{"formula": "ZnMnF5", "sg": "C2/c", "xc": "r2SCAN+U", "density [g/cm^3]": 4.04, "E_hull (compound itself excluded from the hull) [meV per atom]": 34}
{"formula": "BaUIr2", "sg": "R-3m", "xc": "DFT-HSE06", "maximum on-site magnetic moment [Bohr magnetons]": 1.50, "J_s [T]": 0.20, "energy change from FM to the most stable non-FM ordering [meV per magnetic atom]": 37}
{"formula": "Ca6PtCd3", "sg": "Immm", "xc": "DFT-r2SCAN", "enthalpy of formation [eV atom⁻¹]": -0.44}
{"formula": "Zr3Pt3Sb4", "sg": "I-43d", "xc": "DFT-HSE06", "computed smallest direct band-gap energy E_g,dir [eV]": 1.39}
{"formula": "orthorhombic perovskite SmGaO3", "xc": "DFT-PBE", "remark": "4f moments left out", "net spin moment [μB per atom]": 0.00}
{"formula": "Fe2CrBr6", "sg": "Pnnm", "xc": "a study of an altermagnet's splitting in HSE06 (with r2SCAN+U+rVV10's k-mesh correction)", "HSE06-calculated average altermagnetic (AM) splitting of opposite-spin bands [eV]": 0.091}
{"formula": "Hf2BTe MAX phase", "xc": "r2SCAN+rVV10", "enthalpy of formation [eV atom⁻¹]": -0.89}
{"formula": "Hg2AuS2F", "sg": "P2_1", "xc": "r2SCAN+D4", "net spin moment [μB per atom]": 0.00}
{"formula": "La2CdSn2", "sg": "P4/m", "xc": "DFT-PBEsol", "density [g/cm^3]": 7.26, "D(E_F) [per eV per atom]": 0.49}
{"formula": "K3Ba3Bi2Sb", "sg": "P-62m", "xc": "DFT-r2SCAN", "net spin moment [μB per atom]": 0.00}
{"formula": "Hg3SeS2", "sg": "C2", "xc": "r2SCAN+rVV10", "density [g/cm^3]": 8.37, "E_hull (compound itself excluded from the hull) [meV per atom]": 4, "crystal binding energy relative to isolated atoms [eV atom⁻¹]": 2.09}
{"formula": "YGe2", "sg": "Cmcm", "xc": "DFT-r2SCAN", "mean atomic volume [A^3/atom]": 21.5}
{"formula": "NaRhF6", "sg": "R-3", "xc": "DFT-r2SCAN", "remark": "the magnetic order is undecided", "maximum on-site magnetic moment [Bohr magnetons]": 1.01, "J_s [T]": 0.00, "energy change from FM to the most stable non-FM ordering [meV per magnetic atom]": -1}
{"formula": "PtSbS", "sg": "P2_13", "xc": "DFT-r2SCAN", "density [g/cm^3]": 9.52, "E_hull (compound itself excluded from the hull) [meV per atom]": 29, "crystal binding energy relative to isolated atoms [eV atom⁻¹]": 4.19, "D(E_F) [per eV per atom]": 0.42}
{"formula": "SrCrTeO6", "sg": "C2", "xc": "r2SCAN+U+rVV10", "mean atomic volume [A^3/atom]": 13.4}
{"formula": "ScAl(OH)6", "sg": "P2_1", "xc": "r2SCAN+rVV10", "computed smallest direct band-gap energy E_g,dir [eV]": 5.84}